Calculated properties

antipolar o-ZrO₂ (Pbca) with 6.25% of cation sites occupied by La and 3.12% by Mo, stress-free, one quasi-random Zr29La2MoO64 cell by r²SCAN (remark: not checked against measurements) => shortest edge of the pseudocubic cell 5.085 Å, middle edge of the pseudocubic cell 5.134 Å, longest edge of the pseudocubic cell 5.292 Å
polar orthorhombic (Pca21) Hf0.5Zr0.5O2 with Sc on 12.5% of the cation sites and compensating vacancies on 3.12% of the O sites, clamped to the polar phase's (111) plane at +2% biaxial strain, in its own lowest orientation, one quasi-random Hf14Zr14Sc4O62 cell by r2SCAN+rVV10 (remark: not checked against measurements; the best-oriented polar phase is strongly distorted) => shortest edge of the pseudocubic cell 5.087 Å, middle edge of the pseudocubic cell 5.113 Å, longest edge of the pseudocubic cell 5.255 Å
antipolar o-HfO₂ (Pbca) with 3.12% of cation sites occupied by Ba and 3.12% by Mo, stress-free, one quasi-random Hf30BaMoO64 cell by r²SCAN (remark: not checked against measurements) => shortest edge of the pseudocubic cell 5.028 Å, middle edge of the pseudocubic cell 5.087 Å, longest edge of the pseudocubic cell 5.245 Å
antipolar orthorhombic (Pbca) HfO₂ doped with 6.25 cat.% Lu, charge-compensated by oxygen vacancies on 1.56% of the O sites, clamped to the polar phase's (111) plane at +2% biaxial strain, in its own lowest orientation, one quasi-random Hf30Lu2O63 cell by GGA-PBEsol (remark: not checked against measurements) => shortest edge of the pseudocubic cell 5.053 Å, middle edge of the pseudocubic cell 5.111 Å, longest edge of the pseudocubic cell 5.263 Å